Computed values

LDA gives GaPu in I4/mmm, #139 (remark: doubtful: it relaxed to a cell whose proportions differ from the given one's by over 8%) a near-Fermi-level density of states (DOS, window half-width ≈ 0.2 eV) of 1.899 states/eV per atom, a degree of spin polarisation around EF of 57.70 % and a largest atomic spin magnetic moment of 4.576 μ_B. r²SCAN predicts that As₂BaHfO₈ in P-3m1, #164 (on the lattice of BaHfP2O8) has a strong-absorption onset (α = 10 μm⁻¹) of 6.179 eV, a spectral reflectance at 589 nm of 8.314 %, a real part of the complex refractive index at 589 nm of 1.810, a k (589 nm) of 0.000, a real part of the complex refractive index at 193 nm of 2.536 and a k (193 nm) of 0.459. MACE-MPA-0 (machine-learned potential) gives Al2Te5 in C2/m a volume per atom of 32 Å³ per atom. r²SCAN gives CdKNaS₄Sn in I-4, #82 (+1.5% shear strain between [100] and [001]) a directionally averaged hole effective mass (harmonic mean) of 0.961 mₑ, a strain energy per atom of 0.260 meV per atom and a shear component of the stress tensor of 0.207 GPa. r2SCAN0 predicts that Na₄O₅U in I4/m, #87 (+1.5% uniaxial strain along [001]) has a theoretical band gap of 5.1 eV. r²SCAN predicts that C₂Hf₃S₂Ti in P-3m1, #164 (-1.2% biaxial strain in the (0001) plane) has a lattice strain Δd/d0 of the (0001) planes of 0.687 %. rVV10 gives S₂Se₂VZr in P-6m2, #187 a volume per atom of 22 Å³ per atom. DD-r2SCANH gives KN₂Nb in Fd-3m, #227 (on the lattice of KVN2) a theoretical smallest direct gap of 3.586 eV.